BaMgO2 (P3121, #152); HSE06 with spin-orbit coupling where it matters, at 300 K; HSE06 electron DOS mass: 0.44 m₀
La2Pt4Ge3P (Pm, #6); r2SCAN; volumetric mass density: 11.38 g cm⁻³; E_compound − E_competing phases: 31 meV atom⁻¹; atomization energy per atom: 5.62 eV atom⁻¹; total density of states (TDOS) at EF: 0.50 per eV per atom
Cs2Lu2Ti3O10 (C2/c, #15); r²SCAN+U+rVV10; volumetric mass density: 6.50 g cm⁻³; E_compound − E_competing phases: 12 meV atom⁻¹
Li4Sc3Zr7Co8Cu3Sn6Sb4 (Cm, #8); r2SCAN; shear modulus: 73 GPa; modulus of elasticity: 183 GPa